Calculated properties

* CuCo4 (I4/m): BEEF-vdW (remark: doubtful: it includes the strain energy of another functional's geometry) ΔHf 0.12 eV atom⁻¹
* IrAlO4 (Pmmn, #59): PBEsol ΔHf -1.76 eV atom⁻¹